First-principles data

TaNbW6 (P4/mmm), ε_biax = +1% in the (001) plane by PBEsol+DMFT => largest lasting moment of a d shell in the paramagnet 0.000 μB, largest instantaneous moment of a d shell 1.694 μB, mass enhancement of the quasiparticles 1.007
MnFe2PtNi2 (P4mm), ε_biax = -1% in the (001) plane by PBEsol+DMFT => largest lasting moment of a d shell in the paramagnet 3.282 μB, largest instantaneous moment of a d shell 3.501 μB
YFeGe (P4/nmm) by PBEsol+DMFT => largest lasting moment of a d shell in the paramagnet 0.459 μB, largest instantaneous moment of a d shell 1.795 μB, mass enhancement of the quasiparticles 1.403
FePtNi4 (C2/m), +1.8% [001]/[010] shear strain by PBEsol+DMFT => largest lasting moment of a d shell in the paramagnet 2.590 μB, largest instantaneous moment of a d shell 2.804 μB
Mn3Sn (P63/mmc) by PBEsol+DMFT => largest lasting moment of a d shell in the paramagnet 2.025 μB, largest instantaneous moment of a d shell 2.692 μB
CuGeF6 (P3) by PBEsol+DMFT => largest lasting moment of a d shell in the paramagnet 0.955 μB, largest instantaneous moment of a d shell 0.980 μB, mass enhancement of the quasiparticles 1.000
MnFe4Pt3 (Pmm2) by PBEsol+DMFT (remark: not the ground state) => largest lasting moment of a d shell in the paramagnet 2.733 μB, largest instantaneous moment of a d shell 3.184 μB
VGe2 (P6222) by PBEsol+DMFT => largest lasting moment of a d shell in the paramagnet 0.304 μB, largest instantaneous moment of a d shell 1.909 μB, mass enhancement of the quasiparticles 1.302